Q: What does r2SCAN+rVV10 give for a free-standing (100) film of 5 cation layers cut from tetragonal (P42/nmc) Hf0.5Zr0.5O2 (indexed on a 3.6 × 3.6 × 5.2 Å cell, Hf and Zr in alternate planes, bare) (remark: not checked against measurements)?
A: The surface stress along the cell's 5.18 Å edge (positive if tensile) is -0.11 N/m, the surface stress perpendicular to the cell's 5.18 Å edge (positive if tensile) is 7.08 N/m and the magnitude of the shear surface stress along the cell's 5.18 Å edge is 0.02 N/m.

Q: What does r2SCAN+rVV10 give for a nonpolar o-phase (Pbcn) ZrO2 (100) film with 6 layers of metal ions and vacuum on both sides (reference cell for hkl: 5.0 × 5.6 × 5.2 Å, adsorbate loading per face: 1 H2O per 29 Å²) (remark: not checked against measurements; the Pbcn crystal isn't quite a minimum)?
A: The surface stress along the cell's 5.18 Å edge (positive if tensile) is 1.70 N/m, the surface stress perpendicular to the cell's 5.18 Å edge (positive if tensile) is 8.26 N/m and the magnitude of the shear surface stress along the cell's 5.18 Å edge is 1.76 N/m.